Simulation summary

A slab model of the (110) surface of InSb (about 8 Å thick, with P for the outermost Sb) was studied in PBEsol, where its mean nearest-neighbour (NN) spacing equals 2.743 Å, its thickness d from the bottommost to the topmost atom equals 7.204 Å and its shortest interatomic distance between a substituted site and the remainder of the film equals 2.576 Å.